Simulation summary

We ran DFT (r2SCAN) on a neutral Sc-on-Ag antisite defect (next to 11 Ag and 1 Sc) in ScAg₈ in #139 (27-atom cell) and found that its DOS near E_F (about ±0.4 eV) is 0.491 states/eV per atom.
When a neutral Ne interstitial defect in BaNi₃Zn₂ in #191 (36-atom cell) is calculated with MS-PBEl, the DOS near E_F (about ±0.4 eV) is 0.487 states/eV per atom.
When a Pb-for-vanadium substitution in A15 V₃Ir in #223 (1 in 24) is calculated with HSEsol, the DOS near E_F (about ±0.4 eV) is 0.447 states/eV per atom.
When La₃Sn₄Bi in #140 is calculated with r2SCAN+rVV10, the DOS near E_F (about ±0.4 eV) is 0.531 states/eV per atom.